DFT results

Q: What does HSE06 ΔSCF on r2SCAN+rVV10 geometries give for a C atom (bonded to 3 H and C) of intact adsorbed EtSH on bare, unpassivated (-111) surface of the monoclinic polymorph of HfO$_2$ (at a coverage of 0.76/nm²) (remark: not checked against measurements; at best metastable, as a reacted form is lower)?
A: The core-level C 1s binding-energy shift (relative to C bonded to 3 H and C in gaseous EtSH) is -0.67 eV.

Task: estimate the LAK on r2SCAN geometries result for an O atom (bonded to 2 In and 1 Zn; to 1 In and 2 Zn without the defect; 2.77 Å from the defect) at an O vacancy holding one H (charge -1; as H on metal; the missing O was bonded to 1 In and 2 Zn; nearest metals In at 1.7 Å, Zn at 1.8 Å, Zn at 1.9 Å, Zn at 2.5 Å and Zn at 3.2 Å) in low-density amorphous InGaZnO$_4$ (5.24 g/cm³) (remark: such values missed their lab check; a learned potential made the glass; metals trap two of the electrons, and in HSE06 such forms are almost never as stable as charge +1).
Answer: quadrupole coupling C_Q of ¹⁷O 5.72 MHz

Task: estimate the detailed balance with unit sticking on optB88-vdW//rev-vdW-DF2 result for Ni(tmeda)Cl2 adsorbed on Ni/Si-terminated NiSi(111) (tmeda: tetramethylethylenediamine) (remark: the same calculation in rev-vdW-DF2 missed its lab check on binding energies).
Answer: log10 of the desorption rate constant in s⁻¹ (200 °C) -7.4, log10 of the desorption rate constant in s⁻¹ (300 °C) -3.2 and log10 of the desorption rate constant in s⁻¹ (400 °C) -0.3

Q: What does DFT-LDA give for Al-doped rutile TiO$_2$ with 2 Al replacing Ti and 1 O vacancy per 16 formula units (lowest arrangement found, (101) film at 0% biaxial strain, space group Fmm2, the ideal rutile cell's axes, single domain at 0 K and fixed strain) (remark: the same calculation in r2SCAN+rVV10 missed its lab check; functionals give different space groups; for one orientation of the dopants; the cell is polar, so this may be a frozen ferroelectric's response; undoped rutile TiO2 comes out much too soft)?
A: The permittivity between fields of ±1 MV/cm (normal to the film) is 175, the polarization induced by 1 MV/cm (normal to the film, in the stiffer sense) is 15.23 μC/cm² and the energy density stored at 1 MV/cm (normal to the film, in the stiffer sense) is 6.00 J/cm³.

Task: estimate the DD-PBE0 result for a single H2O inserted into amorphous In-Ga-Zn oxide (2:3:1 cation ratio) as an intact molecule or an OH pair (at a site beside a void where it rests at charge 0 as two hydroxyls, with O bonded to Ga at 2.08 Å, In at 2.20 Å, In at 2.36 Å, and O bonded to In at 2.11 Å, In at 2.22 Å) (remark: a learned potential made the glass; not checked against measurements, and a related check on crystals missed; one site in one model).
Answer: energy as two hydroxyls less that as the whole molecule -0.49 eV

Q: What does r2SCAN+rVV10 give for initially bare α-quartz SiO2(0001), closed by siloxane bridges, after replacing 1.4 O per nm² by 2 Cl each (1.44 nm² cell) (remark: a rebuilt layer, which a real surface needn't reach)?
A: The number of broken back bonds in the cell is 1.

Task: estimate the rev-vdW-DF2//r2SCAN+rVV10 result for the reaction HfCl4 → HfCl3* + Cl* at a full inhibitor layer of aniline (bound by aniline + OH* → C6H6N* + H2O; 3.6 per nm²), less one molecule per cell, on OH-covered wurtzite CoO(0001) (5.7 bridging OH/nm²) as a model for the native oxide on Co (in-plane cell area 1.40 nm²) (remark: not checked against measurements; this method nearly closes the oxide's gap).
Answer: transition-state energy (relative to the separated reactants) -2.22 eV, activation barrier (from the adsorbed state) 0.14 eV, shift of the transition-state energy by the inhibitor (inhibited less uninhibited surface, each at its best site) 0.12 eV and reaction energy (from the separated reactants to the adsorbed products) -2.34 eV

Q: What does RPBE//rev-vdW-DF2 give for the reaction RuO(dmpd)* → Ru(dmpd)* + O* on Ru(0001) (dmpd: 2,4-dimethylpentadienyl) (remark: this method puts whole depositions too far uphill)?
A: The reaction energy (each species adsorbed separately) is -0.47 eV.

Q: What does RPBE//rev-vdW-DF2 give for the elementary step RuH$_2$(ads) + H(ads) → RuH(ads) + H$_2$(ads) on CsCl-type RuSi(110) with Ru/Si termination (remark: the path may rise further; only an estimate, as no saddle converged)?
A: The activation barrier from the separately adsorbed reactants is 0.60 eV.

Q: What does scalar-relativistic PBE0 give for a neutral Ti atom interacting with a neutral Br atom in vacuum (lowest-energy state found, with respect to the isolated atoms) (remark: not checked against measurements)?
A: The interaction energy (0.25 Å apart) is 8266.5 eV, the interaction energy (0.3 Å apart) is 5396.8 eV, the interaction energy (0.35 Å apart) is 3738.0 eV, the interaction energy (0.4 Å apart) is 2611.3 eV, the interaction energy (0.45 Å apart) is 1826.0 eV and the interaction energy (0.5 Å apart) is 1315.5 eV.

Task: estimate the optB88-vdW//rev-vdW-DF2 result for the adsorbate cyclo[CH$_2$CH$_2$CH$_2$CHCH$_2$CH$_2$CHCH] on an IrAl(110) slab with Al and Ir both in the terminating layer (remark: the same calculation in rev-vdW-DF2 missed its lab check).
Answer: formation energy (against CH4(g) and H2(g)) 6.35 eV

Q: What does ωB97M-V//r2SCAN+rVV10 give for the reaction BCl3(g) → BCl2* + Cl* (dissociative adsorption) at two top atoms that surface each other across a trough (bare Si and bare Si) on otherwise H-passivated Si(110) surface (in-plane supercell area 1.25 nm²) (remark: not checked against measurements)?
A: The reaction energy (from the separated reactants to the product) is -2.75 eV.